Computed values

Compound  Symmetry  System  Theory  Remark  Highest zone-center phonon [cm-1]
Ag2Cu2Co  P3m1  at 16 GPa  PBEsol  without LO-TO splitting  306
Al5CoW  P4/mmm  -  PET-OMat-S (machine-learned potential)  without LO-TO splitting  378
NaLiAu2Pb2Te4  P2  -  HSE06  without LO-TO splitting  199
Ga4In2NP4As  P1  under biaxial strain of +0.5% in the (100) plane  HSE06  without LO-TO splitting  544
Y2ScPt6Pd3  C2/m  -0.75% biaxial strain in the (010) plane  r2SCAN  without LO-TO splitting  225
In2SiBi2  C2/m  -  PBEsol  without LO-TO splitting  198
LuMgNO  Pmma  -  r2SCAN+D3(BJ)-ATM  without LO-TO splitting  553
PbLaRbF6  P3  using the CsLaPbF6 cell parameters  PBEsol  without LO-TO splitting  371
sodium zinc arsenate  I-4  uniaxial strain ∥ [100]: +1%  PBEsol  without LO-TO splitting  807
ZnAgY4  P4/mmm  -  MACE-MPA-0 (machine-learned potential)  without LO-TO splitting  134
MgLaAgAu  R3m  -  PET-MAD-S 1.6 (machine-learned potential)  without LO-TO splitting  229
B4P2AsSb  P-4m2  -  PBEsol  without LO-TO splitting  745
Cu3K3P2  R-3m  at 1 GPa  PBEsol  without LO-TO splitting  384
MgBi2O6  P42/mnm  -0.5% biaxial strain in the (001) plane  r2SCAN  without LO-TO splitting  681
AgPd  P-6m2  -  r2SCAN  without LO-TO splitting  196
barium zirconium trisulfide  Cmmm  -  PBEsol  without LO-TO splitting  386